formula & symmetry & theory & remark & result \\
\hline
Mn$_2$TaSe$_6$ & C2/m, #12 & r2SCAN+rVV10 & - & Mn 3d PDOS per atom integrated over occupied states 5.3; occupied Mn 3d band center relative to the Fermi level -3.70 eV; Ta 5d PDOS per atom integrated over occupied states 3.7; Se 4p PDOS per atom integrated over occupied states 4.5; occupied Se 4p band center relative to the Fermi level -3.35 eV \\
pyrochlore Nd$_2$Pt$_2$O$_7$ & - & DFT (r2SCAN) & 4f levels left out & pressure coefficient of the band gap dE_g/dP 12.2 meV/GPa; calculated derivative of the band gap with respect to ln V -2.46 eV; calculated change in the smallest direct energy gap per unit volumetric strain -3.33 eV; B 202 GPa \\
AcBeAlO$_4$ & I-4, #82 & hybrid DFT (HSE06) & - & calculated direct gap E$_g$^dir 5.71 eV; calculated band gap with SOC 5.54 eV; calculated minimum direct band gap with spin-orbit coupling 5.54 eV \\
Ce$_2$O$_2$S & P-3m1, #164 & DFT (r2SCAN) & - & average Bader charge of Ce 2.03 e; average Bader charge of O -1.36 e; average Bader charge of S -1.35 e \\
Nb$_5$B$_2$S$_2$ & Cmce, #64 & DFT (r2SCAN) & - & resistivity–mean free path product along the worst axis 28.3 ×10⁻¹⁶ Ω m² \\
Rh6Zn5Al & Cmmm & DFT (r2SCAN) & - & width of the hyperbolic region 0.00 eV; average interband contribution to Im(ε) in the 800–2500 nm range 14 \\
C8H18N2O12Se2V2 & P-1 & r2SCAN+U+rVV10 & - & E$_f$ -0.76 eV per atom \\
RhIr$_2$ & Immm, #71 & DFT (r2SCAN) & - & resistivity–mean free path product along the worst axis 5.23 ×10⁻¹⁶ Ω m² \\